amorphous phase of InGaZnO4 (3 K/ps quench), Ga atom (bonded to 4 O; 3.71 Å from the defect) at interstitial H (charge -1; as H on metal; nearest metals Ga at 1.7 Å, Zn at 1.8 Å, Ga at 2.5 Å, In at 2.9 Å and In at 3.2 Å) by r2SCAN meta-GGA (remark: not checked against measurements; a learned potential made the glass; usually not the lowest form at this charge; without the cell's charged background, about 0.2 eV higher per unit of positive charge; with the core hole its sign may differ) -> initial-state Ga 1s binding-energy shift (relative to its element's mean in the defect-free film) -0.40 eV, initial-state Ga 1s binding-energy shift (relative to the same atom without the defect) -0.11 eV